At the SCAN level, AlInN₄ScY (Cm) (remark: doubtful: it includes the strain energy of another functional's geometry) shows an energy of mixing ΔE_mix (reference states: YSc₂InN₄ and YAl₂InN₄, both in space group C2/m) of 38.70 meV atom⁻¹.